B4Cs5O12Sc2Tl(001) surface in P1 | r2SCAN | surface formation energy 0.16 J m⁻²
zinc palladium oxide ZnPdO3 in R3c, (11-23) surface plane | r²SCAN+rVV10 (remark: may be polar) | surface formation energy 1.85 J m⁻²
bcc sulfur hexafluoride(110) surface in Im-3m | r²SCAN+rVV10 | surface formation energy 0.07 J m⁻²
GeN4Zr2(210) surface in Fd-3m | r2SCAN | surface formation energy 1.39 J m⁻²
AlAs4CuGeSi(001) surface in I-4 | r2SCAN | surface formation energy 0.82 J m⁻²
sodium lithium telluride NaLiTe6 in P3m1, (11-22) surface plane | r²SCAN+rVV10 | surface formation energy 0.31 J m⁻²
chalcopyrite MgSiN2 in I-42d, (101) surface | r2SCAN | surface formation energy 2.71 J m⁻²
Cs3TlI4 in Im-3m, (110) surface | r²SCAN+rVV10 | surface formation energy 0.21 J m⁻²
Al8Li4N16Nb3V(001) surface in P2_1 | r2SCAN | surface formation energy 1.86 J m⁻²
Sc-Ir-In compound Sc3Ir4In in Im-3m, (321) surface plane | r2SCAN | surface formation energy 2.10 J m⁻²
cesium lead fluoride(100) surface in P4mm | r²SCAN+rVV10 | surface formation energy 0.23 J m⁻²
BaGeN2(010) surface in Cmce | r2SCAN | surface formation energy 0.58 J m⁻²
cesium iron fluoride CsFeF6 in R-3, (11-20) surface plane | r²SCAN+U | surface formation energy 0.10 J m⁻²
BaSrLa2O4 in P4/mmm, (001) surface | r2SCAN | surface formation energy 0.44 J m⁻²
Sc-Mn-Co-Al compound ScMnCo4Al2 in I4_1/amd, (001) surface plane | r2SCAN | surface formation energy 2.25 J m⁻²
Ta-Nb-Ru compound Ta2NbRu3 in Pmma, (211) surface plane | r2SCAN | surface formation energy 2.37 J m⁻²
CdCe2N2Se2(001) surface in P4_2/nmc | r2SCAN | surface formation energy 0.78 J m⁻²
Ca2O12Pb2Ti3Zr(1-11) surface in P1 | r2SCAN | surface formation energy 1.03 J m⁻²
NdHf3S6 in Cmcm, (011) surface | r²SCAN+rVV10 | surface formation energy 0.82 J m⁻²
trifluoramine oxide(21-31) surface in R3m | r²SCAN+rVV10 | surface formation energy 0.07 J m⁻²
Gd-Fe-Co-Ni compound GdFeCoNi3 in Amm2, (120) surface plane | r2SCAN | surface formation energy 1.95 J m⁻²
barium gadolinium oxide Ba2Gd2O5 in P4mm, (110) surface plane | r2SCAN | surface formation energy 0.67 J m⁻²
CClF3 in R3m, (0001) surface | r²SCAN+rVV10 | surface formation energy 0.10 J m⁻²
manganese chromium oxide MnCr2O6 in P4_2/mnm, (101) surface plane | r2SCAN | surface formation energy 1.06 J m⁻²